## monoclinic Al3GeCN3 (013) (Pm, No. 6)
DFT (r2SCAN) results
remark: may be polar
surface energy: 2.37 J/m²

## tetragonal ordered Sn0.25Si0.75 (110) (P-4m2, No. 115)
r²SCAN+rVV10 results
surface energy: 1.21 J/m²

## C15 CaNi2 (311)
DFT (r2SCAN) results
surface energy: 1.24 J/m²

## orthorhombic Mn5GeSi2 (100) (Amm2, No. 38)
r²SCAN+rVV10 results
surface energy: 1.80 J/m²

## cubic CaY2O4 (211) (Fd-3m, No. 227)
DFT (r2SCAN) results
remark: may be polar
surface energy: 1.49 J/m²

## weberite-type cadmium pyroantimonate (001)
DFT (r2SCAN) results
remark: perhaps lowered by a distortion
surface energy: 1.53 J/m²

## strontium pyroantimonate weberite (110)
DFT (r2SCAN) results
surface energy: 1.21 J/m²

## Zn2Si2SbP3 (C2), (30-1) surface
DFT (r2SCAN) results
surface energy: 0.82 J/m²

## trigonal RaSi4O9 (10-10) (P321, No. 150)
DFT (r2SCAN) results
surface energy: 1.36 J/m²

## hexagonal ZrNb3N4 (21-30) (P-6m2, No. 187)
DFT (r2SCAN) results
surface energy: 2.74 J/m²

## tetragonal HfTa4Mo5 (111) (P4/mmm, No. 123)
DFT (r2SCAN) results
surface energy: 2.83 J/m²

## tetragonal Cu4ZrTe4 (112) (I-42m, No. 121)
DFT (r2SCAN) results
surface energy: 0.47 J/m²

## trigonal SnIr2O6 (11-22) (P-31m, No. 162)
r²SCAN+rVV10 results
surface energy: 1.75 J/m²

## Ba4Ag3In (Pm), (001) surface
DFT (r2SCAN) results
surface energy: 0.45 J/m²

## rhombohedral ordered HgSe0.8S0.2 (11-23) (R3m, No. 160)
DFT (r2SCAN) results
surface energy: 0.22 J/m²

## ZnSc2S4 thiospinel (311)
DFT (r2SCAN) results
surface energy: 0.76 J/m²

## orthorhombic calcium zirconium trioxide (010)
DFT (r2SCAN) results
surface energy: 1.30 J/m²

## monoclinic Ag4HgGe2S7 (110) (Cc, No. 9)
DFT (r2SCAN) results
surface energy: 0.29 J/m²

## hexagonal Rh3BSb (10-10) (P6_3/m, No. 176)
DFT (r2SCAN) results
surface energy: 1.54 J/m²

## Cs16BrF15 (Fm-3m), (111) surface
DFT (r2SCAN) results
surface energy: 0.12 J/m²

## alpha-arsenic monosulfide (11-1)
r²SCAN+rVV10 results
surface energy: 0.21 J/m²

## tetragonal TiVCu (100) (P4/nmm, No. 129)
DFT (r2SCAN) results
surface energy: 2.20 J/m²

## defect chalcopyrite manganese selenogallate (100)
DFT (r2SCAN) results
surface energy: 0.54 J/m²

## monoclinic Na4CuTeO6 (13-3) (C2/c, No. 15)
DFT (r2SCAN) results
surface energy: 0.90 J/m²

## orthorhombic Hg2ZnO3 (001) (Cmc2_1, No. 36)
DFT (r2SCAN) results
surface energy: 0.59 J/m²

## LiTi2S4 (C2/m), (311) surface
DFT (r2SCAN) results
surface energy: 0.41 J/m²

## Ba3LaIn4 (P4/mmm), (110) surface
DFT (PBEsol) results
surface energy: 0.58 J/m²

## cubic WAl31 (211) (Pm-3m, No. 221)
DFT (r2SCAN) results
surface energy: 1.11 J/m²

## monoclinic Ho2C2Se (101) (C2/c, No. 15)
DFT (r2SCAN) results
surface energy: 0.75 J/m²

## tetragonal Sr2Pd7ZnP3 (103) (I-4m2, No. 119)
DFT (r2SCAN) results
surface energy: 1.16 J/m²

## tetragonal SrAl12 (210) (I4/mmm, No. 139)
DFT (r2SCAN) results
surface energy: 0.91 J/m²

## orthorhombic Y3Ge5 (010) (Fdd2, No. 43)
DFT (r2SCAN) results
surface energy: 0.82 J/m²